DFT-HSE06 gives C on O's site next to S on O's site in monoclinic HfO2 in P21/c (charge +1, spin 1/2, on the O site with 3 Hf at a mean 2.08 Å and the O site with 3 Hf at a mean 2.08 Å, about C1 symmetry, nucleus: Hf with 6 O at 2.04 to 2.29 Å and 1 S at 2.62 Å, 3.44 Å from the atom with the most spin) (remark: the isotropic part lacks core polarization) a principal ¹⁷⁷Hf hyperfine value (smallest in size) of 33.8 MHz, a principal ¹⁷⁷Hf hyperfine value (middle in size) of 34.7 MHz and a principal ¹⁷⁷Hf hyperfine value (largest in size) of 47.8 MHz.